According to SevenNet-l3i5 (machine-learned potential), ScGa₂AlN₄ (space group Pmm2, no. 25) (+3% uniaxial deformation along [100], cell otherwise fixed) has an elastic strain energy of 9.773 meV per atom and a uniaxial stress (tension positive) of 8.374 GPa.
According to r²SCAN, Al4P2AsSb (space group Amm2) (-1.5% biaxial strain in the (001) plane) has an elastic strain energy of 4.029 meV per atom and a direction-averaged in-plane stress σip (positive for tension) of -1.886 GPa.
According to MACE-MPA-0 (machine-learned potential), V₂B₃ (space group Cmcm, no. 63) ((001) in-plane biaxial strain of -2%) has an elastic strain energy of 16.59 meV per atom and a direction-averaged in-plane stress σip (positive for tension) of -16.50 GPa.
At the GGA-PBEsol level, Ge₂Si (space group P3̄m1, no. 164) ((0001) in-plane biaxial strain of +0.75%) shows an elastic strain energy of 1.398 meV per atom and a direction-averaged in-plane stress σip (positive for tension) of 1.358 GPa.
According to GGA-PBEsol, chalcopyrite GaAlP₂ (under biaxial strain of +3% in the (001) plane, other dimensions fixed) has an elastic strain energy of 20.10 meV per atom and a direction-averaged in-plane stress σip (positive for tension) of 5.138 GPa.
According to DFT-LDA, CsRbHCl (space group R3m, no. 160) ((0001) in-plane biaxial strain of -0.8%) has an elastic strain energy of 0.247 meV per atom and a direction-averaged in-plane stress σip (positive for tension) of -0.160 GPa.
At the Stillinger-Weber (force field) level, CdHg5Te6 (space group P3m1) (+1.6% uniaxial strain along [0001], other dimensions held) shows an elastic strain energy of 1.776 meV per atom and a uniaxial stress (tension positive) of 1.050 GPa.
According to vdW-DF3-opt2, NbAs (space group I41md) (-1% biaxial strain in the (110) plane) has an elastic strain energy of 4.651 meV per atom and a direction-averaged in-plane stress σip (positive for tension) of -4.028 GPa.
According to SevenNet-l3i5 (machine-learned potential), rock-salt CaO (space group Fm-3m) (-0.8% biaxial strain in the (111) plane) has an elastic strain energy of 1.250 meV per atom and a direction-averaged in-plane stress σip (positive for tension) of -1.780 GPa.
At the PET-MAD-S 1.6 (machine-learned potential) level, ilmenite CdSnO₃ (under biaxial strain of +2.4% in the (101̄0) plane, other dimensions fixed) shows an elastic strain energy of 14.44 meV per atom and a direction-averaged in-plane stress σip (positive for tension) of 7.022 GPa.
According to GGA-PBEsol, GaIn₄P₂As₃ (space group Imm2, no. 44) (under biaxial strain of +3% in the (001) plane, other dimensions fixed) has an elastic strain energy of 18.38 meV per atom and a direction-averaged in-plane stress σip (positive for tension) of 3.555 GPa.
According to CHGNet 0.3.0 (machine-learned potential), Ga₄Sb₃P (space group P4̄3m, no. 215) (uniaxial strain ε = -1.5% along [111]) has an elastic strain energy of 0.638 meV per atom and a uniaxial stress (tension positive) of -0.492 GPa.
According to MS-PBEl, CdGaSbS (space group R3m, no. 160) (under biaxial strain of -2.4% in the (112̄0) plane, other dimensions fixed) has an elastic strain energy of 12.91 meV per atom and a direction-averaged in-plane stress σip (positive for tension) of -3.263 GPa.
At the PET-OMat-S (machine-learned potential) level, InAl₃P₂As₂ (space group Amm2, no. 38) (uniaxial strain ε = +2.4% along [100]) shows an elastic strain energy of 4.050 meV per atom and a uniaxial stress (tension positive) of 2.289 GPa.
According to GGA-PBEsol, HgGa₄P₄Se (space group R3m, no. 160) ((0001) in-plane biaxial strain of -0.75%) has an elastic strain energy of 1.227 meV per atom and a direction-averaged in-plane stress σip (positive for tension) of -1.233 GPa.
At the PET-OMAD-S (machine-learned potential) level, Pb₄SnSTe₄ (space group R3̄m, no. 166) ((101̄0) in-plane biaxial strain of +2%) shows an elastic strain energy of 3.727 meV per atom and a direction-averaged in-plane stress σip (positive for tension) of 0.981 GPa.
According to PET-OMat-S+D3(BJ) (machine-learned potential), rutile SnO₂ ((100) in-plane biaxial strain of -0.75%) has an elastic strain energy of 0.891 meV per atom and a direction-averaged in-plane stress σip (positive for tension) of -1.806 GPa.
At the MACE-MPA-0 (machine-learned potential) level, Sc3GeSe2 (space group Immm) (+3% uniaxial strain along [100]) shows an elastic strain energy of 5.787 meV per atom and a uniaxial stress (tension positive) of 2.960 GPa.
According to GGA-PBEsol, B₂S₃ (space group Cmc2₁, no. 36) (uniaxial strain ε = +0.5% along [100]) has an elastic strain energy of 0.176 meV per atom and a uniaxial stress (tension positive) of 0.813 GPa.
According to DFT-LDA, Sc2AlN3 (space group P-3m1) (-1.5% biaxial strain in the (0001) plane) has an elastic strain energy of 8.151 meV per atom and a direction-averaged in-plane stress σip (positive for tension) of -8.986 GPa.
At the PET-OMAD-S (machine-learned potential) level, hexagonal MgB₂ (uniaxial strain ε = -3% along [112̄0]) shows an elastic strain energy of 11.38 meV per atom and a uniaxial stress (tension positive) of -12.36 GPa.
At the HISS+SOC level, Pb₃S₂Se (space group C2/c, no. 15) (under biaxial strain of -2.4% in the (001) plane, other dimensions fixed) shows an elastic strain energy of 12.23 meV per atom and a direction-averaged in-plane stress σip (positive for tension) of -2.333 GPa.
According to bond-order (force field), zincblende CdSe (space group F4̄3m, no. 216) (+3% uniaxial deformation along [110], cell otherwise fixed) has an elastic strain energy of 6.202 meV per atom and a uniaxial stress (tension positive) of 2.349 GPa.
At the GFN1-xTB (tight binding) level, c-BN ((110) in-plane biaxial strain of +2.4%) shows an elastic strain energy of 20.24 meV per atom and a direction-averaged in-plane stress σip (positive for tension) of 21.99 GPa.